| Crystal | System | Method | Remark | Result |
|---|---|---|---|---|
| Pt(PF3) on Pt(111) | - | rev-vdW-DF2 | this method missed its lab check | energy of formation from Pt(s), HF(g), PH3(g) and H2(g) -2.23 eV |
| NHN on Rh(100) | - | r2SCAN+rVV10//rev-vdW-DF2 | the same calculation in rev-vdW-DF2 missed its lab check | reaction energy of formation from gaseous NH3 and gaseous H2 0.82 eV |
| AlH(CH3) adsorbed on Al-terminated Al3Ta(110) precovered with 3.6 N(CH3)2 per nm² | 1.4 nm² cell | r2SCAN+rVV10//rev-vdW-DF2 | the same calculation in rev-vdW-DF2 missed its lab check on clean surfaces; an adsorbed state may be short-lived | E_f relative to Al(s) and CH4(g) -0.38 eV; adsorption energy relative to that on the clean surface (positive = destabilized) -0.39 eV |
| CH2CHCH2/Si-terminated NiSi2(111) with an Ni precoverage of 15.6 nm⁻² | A = 1.15 nm² | r2SCAN+rVV10//rev-vdW-DF2 | the same calculation in rev-vdW-DF2 missed its lab check on clean surfaces | reaction energy of formation from gaseous CH4 and gaseous H2 2.50 eV; adsorption energy relative to that on the clean surface (positive = destabilized) 0.08 eV |
| an O vacancy near the interface of SiO2 on Si3N4 (model 2) | 5.4 Å into the amorphous SiO2 from interface 1, at a site bonded to 2 Si, Fermi level at the VBM of amorphous Si3N4, against O2 molecules | r2SCAN | one site in one model; not checked against measurements | E_f (q = 0) 5.39 eV |
| SiHI2/NiSi(111) adsorption system (Ni/Si-terminated, 7.8 Ni/nm² preadsorbed) | A = 1.16 nm² | optB88-vdW//rev-vdW-DF2 | the same calculation in rev-vdW-DF2 missed its lab check on clean surfaces; an adsorbate has partly split; an adsorbed state may be short-lived | ΔE_form with HI, SiH4 and H2 gases as the energy reference -4.20 eV |
| an O vacancy near the interface of amorphous Al2O3 on β-Ga2O3(-201) | 5.0 Å into the amorphous Al2O3 from interface 1, at a site bonded to 3 Al, Fermi level at the VBM of β-Ga2O3, against O2 molecules | HSE06 | one site in one model; not checked against measurements | E_f (q = +1) 2.16 eV; E_f (q = 0) 6.23 eV |
| Ti(CH3CH(CH3)O)3 adsorbed on Si/Ti-terminated C54-TiSi2(131) (axes a < b < c) | - | optB88-vdW//rev-vdW-DF2 | the same calculation in rev-vdW-DF2 missed its lab check | energy of formation from Ti(s), CH4(g), H2O(g) and H2(g) -1.58 eV |
| Hf(CH3)(NH3)Cp2 adsorbed on Hf/N-terminated HfN(100) | - | optB88-vdW//rev-vdW-DF2 | the same calculation in rev-vdW-DF2 missed its lab check | energy of formation from Hf(s), CH4(g), NH3(g) and H2(g) 9.03 eV |
| Al(dmap)(CH3) adsorbed on Al-terminated Ni2Al3(10-11) | dmap: 1-dimethylamino-2-propoxide | rev-vdW-DF2 | this method missed its lab check | ΔE_form, energy zero set by solid Al and CH4, H2O, NH3 and H2 gases 2.05 eV |
| Ti(NH3)CpCl adsorbed on N/Ti-terminated TiN(100) | - | RPBE//rev-vdW-DF2 | the same calculation in rev-vdW-DF2 missed its lab check | ΔE_form, energy zero set by solid Ti and CH4, HCl, NH3 and H2 gases 4.15 eV |
| interstitial O in a-InGaZnO4 at a reduced density of 4.75 g/cm³ | at a site where it rests at charge 0 as a peroxide ion, with O bonded to Ga at 1.90 Å, In at 2.28 Å, and O bonded to Zn at 2.15 Å, In at 2.25 Å, In at 2.26 Å, Fermi level at the conduction band minimum, against ½O2 | r2SCAN | a learned potential made the glass; not checked against measurements, and a related check on crystals missed; one site in one model; includes a lasting rearrangement of the glass | E_f (q = -2) -1.70 eV |
| N vacancy near the interface of Si3N4 on the polar faces of GaN | 0.8 Å into the GaN from interface 2, the N face, (000-1), of GaN against Si3N4, at a site bonded to 3 Ga + 1 Si, Fermi level at the VBM of GaN, against N2 molecules | r2SCAN | one site in one model; not converged with the cell's size; not checked against measurements | E_f (q = -1) 5.80 eV; E_f (q = -2) 8.33 eV; E_f (q = -3) 11.10 eV |
| NH2NH* on Ir(111) bearing 2.5 pre-adsorbed N,N′-dimethylacetamidinate (Me-amd) ligands per nm² | 1.61 nm² cell, Me-amd: N,N'-dimethylacetamidinate | RPBE//rev-vdW-DF2 | the same calculation in rev-vdW-DF2 missed its lab check on clean surfaces | reaction energy of formation from gaseous NH3 and gaseous H2 2.00 eV |
| CHC adsorbed on Ru/Si-terminated CsCl-type RuSi(110) precovered with 9.3 SiCl per nm² | 0.97 nm² cell | r2SCAN+rVV10//rev-vdW-DF2 | the same calculation in rev-vdW-DF2 missed its lab check on clean surfaces; the surface itself rearranges; the layer rearranges into a lower form than its reference | reaction energy of formation from gaseous CH4 and gaseous H2 4.92 eV; adsorption energy relative to that on the clean surface (positive = destabilized) 1.39 eV |
| SiH3SiH2SiH2 adsorbed on Si-terminated tetragonal WSi2(112) precovered with 6.4 Br per nm² | 1.24 nm² cell | r2SCAN+rVV10//rev-vdW-DF2 | the same calculation in rev-vdW-DF2 missed its lab check on clean surfaces; the surface itself rearranges; the layer rearranges into a lower form than its reference | reaction energy of formation from gaseous SiH4 and gaseous H2 0.33 eV; adsorption energy relative to that on the clean surface (positive = destabilized) 1.44 eV |
| interstitial O near the SiO2/Si(110) interface | depth 1.2 Å into Si measured from interface 2, 2 Si neighbours bonded at charge 0, 2 Si at charge -2, Fermi energy at the Si VBM, O2-molecule reference | r2SCAN | one site in one model; its rebonding leaves an atom further out short of a bond; not checked against measurements | E_f (q = -2) 0.46 eV |
| Al(C2H5)Cl on the θ-CuAl2(101) surface terminated by Al and Cu | - | rev-vdW-DF2 | this method missed its lab check | energy of formation from Al(s), CH4(g), HCl(g) and H2(g) -0.65 eV |
| Ga on Hf's site near the interface of amorphous HfO2 on amorphous InGaZn4O7 | 0.4 Å into the amorphous HfO2 from interface 2, at a site bonded to 7 O, Fermi level at the VBM of amorphous InGaZn4O7, against α-Ga and hcp Hf | r2SCAN | one site in one model; not checked against measurements | E_f (q = +1) 6.66 eV; E_f (q = 0) 7.51 eV; E_f (q = -1) 7.88 eV |
| interstitial O near the interface of amorphous HfO2 on amorphous Al2O3 | 5.1 Å into the amorphous Al2O3 from interface 2, bonded to 2 O at charge +2, bonded to 3 Al at charge -2, Fermi level at the VBM of amorphous HfO2, against O2 molecules | HSE06 | one site in one model; includes a wider rearrangement of the stack; the defect moves or rebonds away from this site; not converged with the cell's size; not checked against measurements | E_f (q = -2) 3.66 eV |
| RuHCl(CO)3 adsorbed on Al/Ru-terminated RuAl(110) | - | r2SCAN+rVV10//rev-vdW-DF2 | the same calculation in rev-vdW-DF2 missed its lab check; the slab's lower magnetic state isn't used | ΔE_form, energy zero set by solid Ru and CH4, H2O, HCl and H2 gases 1.74 eV |
| O-vacancy defect in an a-In-W-O film composition of In:W = 14:1 (atomic) | site average, EF at the conduction-band edge, referenced to ½O2 | HSE06 | a learned potential made the glass; not checked against measurements; single trapped electrons weren't searched, and may be lower in hybrids | E_f (q = +2) 2.04 eV |
| As vacancy near the Al2O3/cation-terminated In0.5Ga0.5As(001) interface | 2.0 Å into the In0.5Ga0.5As from interface 1, the upper cation-terminated (001) face of In0.5Ga0.5As against Al2O3, at a site bonded to 2 Ga + 2 In, Fermi level at the VBM of In0.5Ga0.5As, against grey As | HISS | one site in one model; includes a wider rearrangement of the stack; not converged with the cell's size; not checked against measurements | E_f (q = -3) 6.41 eV |
| N_O near the a-HfO2/a-In3GaZn2O8 interface | 0.5 Å into the amorphous In3GaZn2O8 from interface 1, at a site bonded to 1 Ga + 1 Hf + 1 Zn, Fermi level at the VBM of amorphous In3GaZn2O8, against N2 molecules and O2 molecules | HISS | one site in one model; includes a wider rearrangement of the stack; not checked against measurements | E_f (q = -1) 7.65 eV |